First-principles data

r2SCAN+rVV10 predicts that MgCu5O6 (space group P4mm, no. 99) (P = 3 GPa) has a cell volume per atom of 10.9 Å3/atom.